Calculated properties

crystal & symmetry & system & method & HSE06 ionization potential [eV] & EA (HSE06) [eV] \\
\hline
AgS3ThTl & Cmcm & (0 1 0) facet & HSE06, as a correction to r²SCAN & 5.47 & 2.73 \\
FGa7HN7O4Zn4 & Pmn21 & (0 1 0) facet, atoms: as cut & HSE06, as a correction to r²SCAN+rVV10 & 9.87 & 7.39 \\